DFT results

PBEsol+DMFT at 600 K gives NaFeIO6 (C2) (double counting: following, kelvin: 600) a magnetic ions' share of the states at the poorer edge of that gap of 40 %.
PBEsol+DMFT at 600 K predicts that K$_3$PdO$_3$ (#2) (double counting: following, kelvin: 600) has a magnetic ions' share of the states at the poorer edge of that gap of 0.0 %.
PBEsol+DMFT at 600 K gives rhombohedral La$_2$CoMnO$_6$ a magnetic ions' share of the states at the poorer edge of that gap of 11 %.
PBEsol+DMFT at 600 K gives KTb$_2$NiO$_5$ (#62) (double counting: following, kelvin: 600) (remark: 4f levels left out) a magnetic ions' share of the states at the poorer edge of that gap of 43 %.
PBEsol+DMFT at 600 K gives BaFe$_2$O$_4$ (#36) a magnetic ions' share of the states at the poorer edge of that gap of 39 %.
PBEsol+DMFT at 600 K gives MgFeO$_2$ (#12) (double counting: following, kelvin: 600) a magnetic ions' share of the states at the poorer edge of that gap of 62 %.
PBEsol+DMFT at 600 K predicts that CrNbVO$_6$ (#102) (double counting: following, kelvin: 600) has a magnetic ions' share of the states at the poorer edge of that gap of 80 %.
PBEsol+DMFT at 600 K predicts that TiMoBr2Cl4 (P2/c) has a magnetic ions' share of the states at the poorer edge of that gap of 38 %.
PBEsol+DMFT at 600 K predicts that CsCoTaTe$_4$ (#82) (double counting: following, kelvin: 600) has a magnetic ions' share of the states at the poorer edge of that gap of 34 %.
PBEsol+DMFT at 600 K gives Li$_2$FeScO$_4$ (#74) a magnetic ions' share of the states at the poorer edge of that gap of 42 %.
PBEsol+DMFT at 600 K predicts that HgVCl$_3$ (#63) (double counting: following, kelvin: 600) has a magnetic ions' share of the states at the poorer edge of that gap of 0.0 %.
PBEsol+DMFT at 600 K gives BiCrTeO$_6$ (#163) a magnetic ions' share of the states at the poorer edge of that gap of 24 %.